Simulation summary

the reaction Al(N(CH3)2)2(dmap)* → Al(N(CH3)2)(dmap)* + N(CH3)2* on Al-terminated NiAl(100) (dmap: 1-dimethylamino-2-propoxide) was studied in rev-vdW-DF2, where its transition-state Al–N bond length for the bond being broken equals 2.47 Å, its abs(ν_imag) at the TS, rigid slab equals 155 cm-1, its Q_ads^TS (Bader, net) equals -1.67 e and its zero-point energy correction to the forward activation energy equals 0.01 eV. Within rev-vdW-DF2, the reaction Al(Me-amd)(CH3)2* → Al(CH3)2* + Me-amd* on Al/Cu-terminated θ-CuAl2(101) (Me-amd: N,N'-dimethylacetamidinate) is found to have a transition-state Al–N bond length for the bond being broken of 2.72 Å, an abs(ν_imag) at the TS, rigid slab of 76 cm-1, a Q_ads^TS (Bader, net) of -0.39 e and a zero-point energy correction to the forward activation energy of -0.03 eV. the dissociation of Al(N(CH₃)₂)2(acac)* into Al(N(CH₃)₂)(acac)* and N(CH₃)₂* on Al/Ru-terminated RuAl(110) (acac: acetylacetonate) was studied in rev-vdW-DF2, where its transition-state Al–N bond length for the bond being broken equals 2.44 Å, its abs(ν_imag) at the TS, rigid slab equals 184 cm-1, its Q_ads^TS (Bader, net) equals -0.79 e and its zero-point energy correction to the forward activation energy equals -0.06 eV.